Computed values

According to r2SCAN+rVV10, tetragonal Mn₂ZnSb₂ (P4₂/nmc, No. 137) has a calculated density of 5.72 g/cc, an energy above the lowest-energy combination of other phases of 109 meV atom⁻¹ and an E_coh per atom of 2.92 eV per atom.
At the r2SCAN level, tetragonal Tl₃Mn₄F₁₃ (I4/mmm, No. 139) shows a calculated density of 6.45 g/cc, an energy above the lowest-energy combination of other phases of 75 meV atom⁻¹ and an E_coh per atom of 4.09 eV per atom.
At the r2SCAN level, tetragonal Eu₂FeN₂H₂ (I4/mmm, No. 139) shows a calculated density of 7.90 g/cc, an energy above the lowest-energy combination of other phases of -69 meV atom⁻¹, an E_coh per atom of 4.14 eV per atom and a density of states at the Fermi level of 0.47 per eV per atom.
According to r2SCAN, monoclinic Ba₃MoO₆ (P2₁/c, No. 14) has a calculated density of 5.94 g/cc, an energy above the lowest-energy combination of other phases of 23 meV atom⁻¹ and an E_coh per atom of 5.67 eV per atom.
According to r2SCAN+rVV10, orthorhombic HgCdTe₂ (Pbam, No. 55) has a calculated density of 6.98 g/cc and an E_coh per atom of 2.09 eV per atom.
At the r2SCAN+rVV10 level, monoclinic AgVP₂S₆ (P2/c, No. 13) shows a calculated density of 3.35 g/cc, an energy above the lowest-energy combination of other phases of -18 meV atom⁻¹ and an E_coh per atom of 3.90 eV per atom.
At the r2SCAN level, orthorhombic NaGeO(AsO₄) (Pnma, No. 62) shows a calculated density of 4.53 g/cc, an energy above the lowest-energy combination of other phases of 68 meV atom⁻¹ and an E_coh per atom of 4.39 eV per atom.
According to r2SCAN+rVV10, NaSnCl3 (Imm2) has a calculated density of 2.92 g/cc and an E_coh per atom of 3.24 eV per atom.
According to r2SCAN+rVV10, orthorhombic K₂Pd₃S₄ (Fmmm, No. 69) has a calculated density of 4.26 g/cc and an E_coh per atom of 3.88 eV per atom.
According to r2SCAN+D4, orthorhombic IrSe₂Br (Pnma, No. 62) has a calculated density of 8.40 g/cc and an energy above the lowest-energy combination of other phases of 147 meV atom⁻¹.
At the PBE level, cubic NbB₆ (Pm3̄m, No. 221) (spin polarisation off) shows a calculated density of 3.96 g/cc, an E_coh per atom of 5.94 eV per atom and a density of states at the Fermi level of 0.83 per eV per atom.
According to r2SCAN, orthorhombic RbYHgTe₃ (Cmcm, No. 63) has a calculated density of 5.79 g/cc, an energy above the lowest-energy combination of other phases of 1 meV atom⁻¹ and an E_coh per atom of 3.20 eV per atom.
At the r2SCAN+D4 level, orthorhombic AsClF₄ (Cmcm, No. 63) shows a calculated density of 2.94 g/cc and an energy above the lowest-energy combination of other phases of 26 meV atom⁻¹.
According to r2SCAN, Ba4Sr2Bi2O11 (I4/m) has a calculated density of 6.49 g/cc, an energy above the lowest-energy combination of other phases of 8 meV atom⁻¹ and an E_coh per atom of 4.80 eV per atom.
According to r2SCAN+rVV10, cubic Cs₂HgCdCl₆ (Fm3̄m, No. 225) has a calculated density of 4.54 g/cc, an energy above the lowest-energy combination of other phases of 7 meV atom⁻¹ and an E_coh per atom of 2.83 eV per atom.
At the PBE level, cubic Nb₆AlSn (Pm3̄, No. 200) shows a calculated density of 8.03 g/cc, an energy above the lowest-energy combination of other phases of 24 meV atom⁻¹, an E_coh per atom of 6.24 eV per atom and a density of states at the Fermi level of 1.67 per eV per atom.
According to PBE, NbIrSb (F-43m) has a calculated density of 11.07 g/cc, an energy above the lowest-energy combination of other phases of 120 meV atom⁻¹, an E_coh per atom of 5.98 eV per atom and a density of states at the Fermi level of 1.22 per eV per atom.
According to PBE, Ti5CuAs3 (P63/mcm) has a calculated density of 6.39 g/cc, an energy above the lowest-energy combination of other phases of 41 meV atom⁻¹, an E_coh per atom of 5.07 eV per atom and a density of states at the Fermi level of 0.56 per eV per atom.
According to r2SCAN+rVV10, cubic PbMnO₃ (Fd3̄m, No. 227) has a calculated density of 8.47 g/cc, an energy above the lowest-energy combination of other phases of 144 meV atom⁻¹, an E_coh per atom of 4.68 eV per atom and a density of states at the Fermi level of 0.56 per eV per atom.
In experiments on Ti2InN (P63/mmc), the density is 6.54 g/cm³ (hexagonal, X-ray density). At the PBE level, Ti₂InN MAX phase shows a calculated density of 6.41 g/cc, an energy above the lowest-energy combination of other phases of -68 meV atom⁻¹, an E_coh per atom of 5.61 eV per atom and a density of states at the Fermi level of 0.63 per eV per atom.
At the r2SCAN+rVV10 level, beta-pyrochlore RbOs₂O₆ shows a calculated density of 7.29 g/cc, an energy above the lowest-energy combination of other phases of 5 meV atom⁻¹, an E_coh per atom of 5.26 eV per atom and a density of states at the Fermi level of 0.24 per eV per atom.
At the r2SCAN level, triclinic NaLiMo₂S₄ (P1̄, No. 2) shows a calculated density of 4.39 g/cc, an energy above the lowest-energy combination of other phases of 32 meV atom⁻¹ and an E_coh per atom of 4.29 eV per atom.
According to PBE, orthorhombic Ba₂Sb₂As (Fmmm, No. 69) has a calculated density of 5.66 g/cc, an energy above the lowest-energy combination of other phases of 44 meV atom⁻¹, an E_coh per atom of 3.28 eV per atom and a density of states at the Fermi level of 0.38 per eV per atom.
At the r2SCAN level, Rb2NiP2 (Cmcm) shows a calculated density of 3.59 g/cc, an energy above the lowest-energy combination of other phases of -53 meV atom⁻¹ and an E_coh per atom of 3.15 eV per atom.
At the r2SCAN level, YbOsB4 (Cmmm) shows a calculated density of 11.28 g/cc, an energy above the lowest-energy combination of other phases of -34 meV atom⁻¹, an E_coh per atom of 6.39 eV per atom and a density of states at the Fermi level of 0.41 per eV per atom.
According to r2SCAN, hexagonal FeNiP (P6̄2m, No. 189) has a calculated density of 7.37 g/cc, an energy above the lowest-energy combination of other phases of 48 meV atom⁻¹, an E_coh per atom of 4.62 eV per atom and a density of states at the Fermi level of 0.16 per eV per atom.
According to r2SCAN, O-Ti₂NbAl has a calculated density of 5.34 g/cc, an energy above the lowest-energy combination of other phases of -11 meV atom⁻¹, an E_coh per atom of 5.15 eV per atom and a density of states at the Fermi level of 0.70 per eV per atom.
At the r2SCAN level, tetragonal W₆FeP₂ (P4̄m2, No. 115) (spin polarisation off) shows a calculated density of 15.42 g/cc, an E_coh per atom of 6.69 eV per atom and a density of states at the Fermi level of 0.43 per eV per atom.
At the r2SCAN+rVV10 level, Th2UPdPt6 (I4/mmm) shows a calculated density of 16.88 g/cc, an energy above the lowest-energy combination of other phases of 4 meV atom⁻¹, an E_coh per atom of 7.09 eV per atom and a density of states at the Fermi level of 0.29 per eV per atom.
At the r2SCAN+rVV10 level, orthorhombic SrLaO₂Cl (Cmcm, No. 63) shows a calculated density of 4.60 g/cc, an energy above the lowest-energy combination of other phases of 90 meV atom⁻¹ and an E_coh per atom of 5.92 eV per atom.
At the r2SCAN level, tetragonal RbGdS₄ (P4/nbm, No. 125) shows a calculated density of 4.15 g/cc, an energy above the lowest-energy combination of other phases of 0 meV atom⁻¹ and an E_coh per atom of 4.18 eV per atom.
According to rev-vdW-DF2, rhombohedral PtSnBr₆ (R3, No. 146) has a calculated density of 5.37 g/cc.